Simulation summary

Formula & Symmetry & System & observed & Method & Remark & me* [m_0] \\
\hline
alpha-Si3N4 & P31c & -0.75% biaxial strain in the (0001) plane & Si3N4 (amorphous): electron mass 0.5 m_e (film, approximate value) & DFT-LDA & - & 0.68 \\
anhydrite (calcium sulfate) & #63 & uniaxial [100] strain of -0.8% & - & DFT (PBEsol) & - & 0.52 \\
cubic lead zirconate & - & - & - & revTPSS & - & 0.26 \\
ordered Mg0.5Zn0.5Al2O4 & #216 & - & - & DFT (PBE) & - & 0.36 \\
InBN2 & #160 & - & - & DFT (PBEsol) & - & 0.17 \\
MoSeTe & #187 & +1.5% (0001) biaxial strain & - & r2SCAN meta-GGA & doubtful & 0.70 \\
Mg2LaKO4 & #123 & +3% (001) biaxial strain & - & DFT (PBEsol) & - & 0.31 \\
P-gold(I) bromide & - & +1.2% (001) biaxial strain & - & PBE+D3(BJ) & - & 0.81 \\
InBAlN3 & #156 & - & - & r2SCAN meta-GGA & - & 0.31 \\
CaFCl & #194 & under uniaxial strain of +1.5% in the [1-100] direction, other dimensions fixed & - & DFT (PBE) & - & 0.55 \\
AuK2As & #63 & -1% (001) biaxial strain & - & DFT (PBEsol) & - & 0.28 \\
ordered CuIn0.5Ga0.5O2 & #10 & uniaxial [100] strain of -2% & - & PBEsol+D3(BJ) & - & 0.49 \\
PtHfSi & #216 & - & - & revPBE & - & 1.06 \\
ordered CdSe0.25Te0.75 & #156 & +1% (0001) biaxial strain & - & DFT (PBE) & - & 0.04 \\
ordered Ge0.5Si2.5N4 & #6 & +2.4% (010) biaxial strain & - & LAK & - & 0.43 \\
LiRb2SbI6 & #225 & - & - & DFT (PBEsol) & - & 0.33 \\
ordered Hf0.75Ti0.25O2 & #221 & - & - & DFT-LDA & - & 1.41 \\
VInSr2O6 & #225 & fixed Sr2InTaO6 cell & - & r2SCAN meta-GGA & - & 2.36 \\
ordered Ba0.5Sr0.5HfO3 & #38 & +2% biaxial (001) strain at constant perpendicular cell length & - & mBJ & - & 0.56 \\
TiSi2O6 & #5 & -1% (001) biaxial strain & - & DFT (PBE) & doubtful & 5.85 \\
SnS & Cmcm & on the lattice of SnSe & unstrained SnS (Pnma): electron mass 0.45 m_e (density-of-states, approximate) & DFT-LDA & - & 0.15 \\
ordered Sn0.5Si0.5O2 & #4 & strained +1.8% in shear between [100] and [010] & - & RPBE & - & 0.58 \\
La4N2Te3 & Pnnm & - & - & PW91 & - & 0.65 \\
NaLiI6O16 & P-4 & +0.8% biaxial strain in the (100) plane & - & r²SCAN+D3(BJ)-ATM & doubtful & 1.22 \\
lithium niobite (LiNbO2) & - & under uniaxial strain of -3.6% in the [0001] direction, other dimensions fixed & - & DFT (PBE) & - & 1.56 \\
ScGe2SbS5 & #156 & - & - & DFT (PBE) & doubtful & 0.77 \\
ordered Ge0.5Si0.5O2 & #5 & uniaxial [001] strain of +3% & - & DFT (PBEsol) & - & 0.62 \\
ordered AlSb0.5As0.5 & #115 & - & - & LAK & - & 0.19 \\
lutetium tantalate (LuTaO4) & #115 & - & - & DFT (PBEsol) & doubtful & 0.67 \\
tetragonal LiH2N & - & - & - & r2SCAN meta-GGA & - & 0.56 \\
carbon (C) & #227 & -3% (001) biaxial strain & unstrained C (diamond, Fd-3m): electron mass 0.386 m_e (single crystal, conductivity, time-resolved cyclotron resonance) & LDA (VWN) & - & 0.40 \\
γ-copper(I) iodide & - & - & electron mass 0.3 m_e (from emission band temperature shift, exciton-electron collision emission) & PBEsol+D3(BJ) & - & 0.15 \\